Simulation summary

formula	symmetry	case	experiment	functional	result
CaAg<sub>2</sub>S<sub>2</sub>	I4/mmm	-	-	PBEsol	directional harmonic mean hole mass ⟨1/m<sub>h</sub>*⟩⁻¹ 0.474 mₑ
MgNi<sub>2</sub>Al	Fm-3m	-	-	LDA	mean atomic volume 12.1 Å³ per atom
RhCu<sub>3</sub>	I4/mmm	-	-	vdW-DF2	mean atomic volume 13.9 Å³ per atom
Ba3As2P4N8O6	P-1	-	-	SevenNet-0 (machine-learned potential)	formation energy from the elements -1.38 eV per atom
tin diiodide	P3m1	-	SnI2 (C2/m): density = 5.21 g/cm³ (288 to 298 K)	r²SCAN+rVV10	mass density 5.071 g/cc; mean distance to the closest neighbouring atom 3.184 Å; lattice parameter a 4.473 Å; c-axis length 21.12 Å; avg. NN distance at the Sn site (6 neighbors) 3.184 Å
ordered Mg<sub>0.25</sub>Hg<sub>0.25</sub>Zn<sub>0.5</sub>S	R3m	-1.2% (0001) biaxial strain	-	PBEsol	wavenumber of the lowest-lying optical phonon at the Brillouin zone centre (negative if imaginary) 30.24 1/cm
strontium carbonate	R3m	+1% uniaxial strain parallel to [1-100]	-	LDA	theoretical lowest direct band-gap energy E<sub>dir</sub> 4.467 eV
SrRh<sub>2</sub>B<sub>2</sub>	Fddd	-	-	PET-OMAD-S (machine-learned potential)	formation energy from the elements -0.57 eV per atom